an As vacancy near the interface of Al2O3 on As-terminated GaAs(001), 6.5 Å into the GaAs from interface 1, the upper As-terminated (001) face of GaAs against Al2O3, at a site bonded to 4 Ga by HISS (remark: one site in one model; a metastable level in HSE06; not converged with the cell's size; the same calculation in HSE06 missed its lab check) → energy of the 0/-1 transition level relative to the valence-band edge of GaAs 0.93 eV
an As vacancy near the interface of HfO2 on Ga-terminated GaAs(001), 4.7 Å into the GaAs from interface 1, the upper cation-terminated (001) face of GaAs against HfO2, at a site bonded to 4 Ga by HISS (remark: one site in one model; not converged with the cell's size; the same calculation in HSE06 missed its lab check) → energy of the +1/-1 transition level relative to the valence-band edge of GaAs 0.95 eV